Simulation summary

Q: What does MP2 (Psi4) give for the insertion of AlF into the H3Si–PH2 bond?
A: The binding energy of the complex is 8.95 kJ/mol, the insertion barrier is 101.65 kJ/mol and the reaction energy is -83.57 kJ/mol.

Task: estimate the r2SCAN (PySCF) result for the insertion of AlCl into the H3Si–NH2 bond.
Answer: binding energy of the complex 36.20 kJ/mol, insertion barrier 36.51 kJ/mol and reaction energy -138.56 kJ/mol

Q: What does CCSD(T) (Psi4, basis: jun-cc-pV(T+d)Z) give for the insertion of InH into the H3Si–SH bond?
A: The binding energy of the complex is 15.90 kJ/mol, the insertion barrier is 80.32 kJ/mol and the reaction energy is -64.90 kJ/mol.

Q: What does CCSD(T) (PySCF, jul-cc-pV(D+d)Z) give for the insertion of AlBr into H3Sn-PH2?
A: The binding energy of the complex is 12.06 kJ/mol, the insertion barrier is 76.16 kJ/mol and the reaction energy is -94.61 kJ/mol.

Task: estimate the OrbMol (a learned potential, on PBE0 structures) result for the insertion of SiF2 into the H3Ge–Cl bond.
Answer: binding energy of the complex 18.59 kJ/mol, insertion barrier 51.87 kJ/mol and reaction energy -158.65 kJ/mol

Task: estimate the MP2 (PySCF) result for the insertion of SiCl(SiH3) into the H3Si–OH bond.
Answer: binding energy of the complex 60.72 kJ/mol, insertion barrier -26.24 kJ/mol and reaction energy -209.31 kJ/mol

Task: estimate the MP2 (PySCF) result for the insertion of SiH(OH) into H3Si-PH2.
Answer: binding energy of the complex 36.03 kJ/mol and insertion barrier 13.87 kJ/mol

Q: What does MP2 (Psi4) give for the insertion of AlH into the H3Si–NHSiH3 bond?
A: The binding energy of the complex is 41.95 kJ/mol, the insertion barrier is 35.65 kJ/mol and the reaction energy is -172.48 kJ/mol.